First-principles data

Q: What does r²SCAN give for Y$_2$Co$_2$Ni$_{15}$ [P6$_3$/mmc]?
A: The density is 8.36 g/cm3, the signed distance to the hull of all other phases (positive above) is 27 meV per atom, the atomisation energy per atom is 4.77 eV per atom and the density of states at the Fermi level is 1.03 per eV per atom.

As measured, CsLaGeS4 (orthorhombic) has a density of 3.938 g/cm³ (single crystal, 100 K, X-ray density).
Task: estimate the PBE result for CsLaGeS$_4$ [P2$_1$].
Answer: density 3.66 g/cm3, signed distance to the hull of all other phases (positive above) -37 meV per atom and atomisation energy per atom 4.34 eV per atom

Task: estimate the PBE result for LiMnFeO$_4$ [Imma].
Answer: density 4.41 g/cm3, signed distance to the hull of all other phases (positive above) 32 meV per atom and atomisation energy per atom 4.94 eV per atom

Task: estimate the r2SCAN+D3 result for MgVO4H2 [P2/c].
Answer: density 3.75 g/cm3

Q: What does r2SCAN+U give for Br6K2W [P2_1/c]?
A: The density is 4.16 g/cm3 and the signed distance to the hull of all other phases (positive above) is -69 meV per atom.

Q: What does r²SCAN give for AgBS$_2$ [I$\bar{4}$2d]?
A: The density is 4.70 g/cm3.

As measured, BaBiO3 (orthorhombic) has a density of 7.88 g/cm³.
Q: What does r2SCAN+rVV10 give for cubic BaBiO$_3$ [Fm$\bar{3}$m]?
A: The density is 7.93 g/cm3, the atomisation energy per atom is 4.71 eV per atom and the density of states at the Fermi level is 0.04 per eV per atom.

Task: estimate the r²SCAN result for double perovskite LiBa$_2$ReO$_6$ (no spin).
Answer: density 6.99 g/cm3 and atomisation energy per atom 5.62 eV per atom